Calculated properties

PET-OMat-S (machine-learned potential) run on Ga4Bi3N in Pm-3m finished: formation energy = 0.61 eV per atom
MACE-MPA-0 (machine-learned potential) run on FeCo2Ir2ZnGa2 in Fmm2 finished: bulk modulus = 193 GPa
PBEsol+DMFT run on CoPt4Ni3 in I4/mmm finished: calculated band gap = 0.00 eV
HSE06 run on Ba4Sn3Ge9 in Cm finished: density of states within about 0.4 eV of the Fermi level = 0.348 states/eV per atom
r²SCAN run on MoMnAs in P42/mmc finished: volume = 15.0 Å³ per atom
r²SCAN run on nickel monosilicide in Pmmn, under +2.25% shear between [001] and [010] finished: reflectance at 589 nm = 52.09 %, refractive index at 589 nm = 3.325, extinction coefficient at 589 nm = 3.009, refractive index at 193 nm = 1.908, extinction coefficient at 193 nm = 2.663 [experiment: NiSi (Pnma): refractive index = 2.039 (at 400 nm, polycrystalline film)]
MS0 run on TiPSe in Immm finished: calculated band gap = 0.00 eV
GGA-PBEsol run on Cu3Tl2SeS in R3m finished: formation energy = -0.16 eV per atom